First-principles data

PBEsol run on magnesium mercury zinc sulfide (MgHg3Zn2S6) (Cm), chlorine on the sulfur site (ClS) (next to 2 Hg and 2 Zn), 1 of 18 replaced finished: substitution energy E_sub = 0.3 eV
r2SCAN run on yttrium scandium aluminum nitride (Y2Sc3AlN6) (C2), zirconium on the scandium site (ZrSc) (site 2 of 3), 1 of 12 replaced finished: lattice parameter along the a axis = 5.645 Å, b = 9.736 Å, c-axis lattice parameter = 5.614 Å, average bond length at the dopant site (6 nearest neighbors) = 2.246 Å, ΔV_atom/V_atom = 0.205 %
LDA run on magnesium cadmium zinc telluride (MgCd4Zn2Te7) (Imm2), mercury on the zinc site (HgZn) (site 1 of 2), 1 of 4 replaced (remark: doubtful: it includes the strain energy of another functional's geometry) finished: substitution energy E_sub = 0.5 eV
LDA run on Zn2In3 (P63/mmc), Cd substituting for In (10-fold site), 1 in 18 finished: electronic density of states near the Fermi level (within about 0.4 eV) = 0.371 states/eV per atom
r2SCAN run on rammelsbergite (nickel diarsenide), (100) face, film 4.7 angstroms in thickness finished: E_surf = 1.5 J m-2
PBEsol run on hafnium ruthenium carbide (HfRu3C) (Pm-3m), neutral vacant carbon site (VC), 40-atom cell, μi = μi(pure element) finished: formation energy = 0.5 eV
r2SCAN+D3(BJ)-ATM run on CsCl-type ScZn (110), film 9.3 angstroms in thickness finished: electronic density of states near the Fermi level (within about 0.2 eV) = 1.202 states/eV per atom
HSE06 run on AgZn2BO4 (100) (I-42m), film 9.5 angstroms in thickness finished: valence band maximum below the vacuum level = 7.3 eV
LDA run on Cd4AsSe2I (I-42m), (100) surface, 6.2 Å film finished: EA = 4.1 eV
PBEsol+DMFT run on D022 NbPd3 finished: highest long-lived on-site d-electron moment in the paramagnetic (PM) phase = 0.176 Bohr magnetons, largest instantaneous d-electron local moment = 1.772 Bohr magnetons
WC run on Mg-Cu-In compound Mg4CuIn (C2/c), (010) face, film 12.4 angstroms in thickness (remark: doubtful: it includes the strain energy of another functional's geometry) finished: E_surf = 0.7 J m-2
PBEsol run on Hg2ZnSTe2 (Cm), neutral mercury antisite on the tellurium site (HgTe) (site 3 of 4), 36-atom host supercell finished: calculated highest occupied to lowest unoccupied eigenvalue gap = 0.000 eV
r2SCAN run on strontium tin sulfide (SrSnS2) (Pmn2_1), (010) face, film 11.8 angstroms in thickness finished: calculated band-gap energy = 1.0 eV
HSE06 run on Eu-Zn-Cu-Ga compound Eu2ZnCu3Ga4 (Cm) finished: calculated band-gap energy = 0.0 eV
optPBE-vdW run on cubic perovskite BaNbO3 (Pm-3m), Rb substituting for Ba, 1 in 8 (remark: doubtful: it includes the strain energy of another functional's geometry) finished: substitution energy E_sub = 1.3 eV
PBEsol run on Sr3GeO (Imma) finished: ΔEf = -1.5 eV per atom
evGW@r2SCAN run on cesium scandium mercury fluoride (CsScHgF6) (P312), neutral oxygen interstitial defect (O_i), 27-atom host supercell finished: calculated largest gap near EF = 7.413 eV, calculated highest occupied to lowest unoccupied eigenvalue gap = 7.413 eV
LDA run on Sr-Ni-Al compound SrNi2Al9 (P6/mmm), copper on the nickel site (CuNi), 1 of 12 replaced finished: electronic density of states near the Fermi level (within about 0.4 eV) = 0.355 states/eV per atom
HSE06 run on lanthanum copper oxide (LaCuO3) (R-3c), sulfur on the oxygen site (SO), 1 of 24 replaced (remark: doubtful: the cells may differ in a second way, such as a distortion that only some of them made, so their differences needn't come from the stated change) finished: electronic density of states near the Fermi level (within about 0.4 eV) = 0.047 states/eV per atom
HSE06 run on Sc-Fe-Co compound Sc4FeCo3 (I4/mmm), (100) face, film 4.3 angstroms in thickness finished: calculated band-gap energy = 0.0 eV
r2SCAN+D3(BJ) run on Pd-Au compound Pd3Au8 (C2/m), (001) face, film 9.9 angstroms in thickness finished: electronic density of states near the Fermi level (within about 0.2 eV) = 0.301 states/eV per atom
HSEsol run on Nb-Ni compound Nb8Ni (I4/mmm), (110) face, film 20.3 angstroms in thickness finished: electronic density of states near the Fermi level (within about 0.2 eV) = 0.841 states/eV per atom
MS-B86bl run on Au-Cu-Zn compound AuCu2Zn (I4/mmm), indium on the gold site (InAu), 1 of 8 replaced (remark: doubtful: it includes the strain energy of another functional's geometry) finished: substitution energy E_sub = 0.7 eV
PBEsol run on MgAl2GeN4 (I-42m), neutral vacant aluminum site (VAl), 40-atom host supercell finished: calculated largest gap near EF = 2.450 eV, calculated highest occupied to lowest unoccupied eigenvalue gap = 0.408 eV